| Crystal | Space group | Case | Theory | Cell volume per atom [Å³/atom] |
|---|---|---|---|---|
| KBr3 | P-1 | - | PBEsol | 37.6 |
| Ba₃MoO₆ | #12 | +1.5% biaxial strain in the (001) plane | SevenNet-l3i5 (machine-learned potential) | 17.9 |